Calculated properties

With r2SCANh, we obtain for Ba2Nb2O7 in C2/m (at 12 GPa) a theoretical band gap of 4.08 eV.
With HSE06+D3(BJ), we obtain for SeO2 in P42/mbc a theoretical band gap of 5.19 eV.